[DFT-r2SCAN] Sc2Ir3Al in Cmmm: CIE 1976 lightness = 76, colour parameter a* = 1, CIELAB b* (+ yellow, − blue) = 10, metric chroma C*ab = 10
[DFT-r2SCAN] Ni2PtSi4 in R-3m: resistivity × MFP, worst axis = 24.9 ×10⁻¹⁶ Ω m²